a-La2O3, reaction La-O + HF → La-F + H-O of one molecule with one La-O bond, at one 2.48 Å bond picked as typical, with the attacked La bonded to 7 O, and the leaving O to 4 La at angles of 93°, 98° and 103° to the bond, in the product
functional: r2SCAN+rVV10
remark: a learned potential made the glass; other bonds change too; the molecule falls apart with no barrier; the attacked bond doesn't fully break
Bader atomic charge Q of the attacked lanthanum centre: 2.10 e
Bader charge of the leaving oxygen: -1.37 e
Bader charge q of the F from the incoming molecule: -0.83 e
q_Bader(transferred H): 0.63 e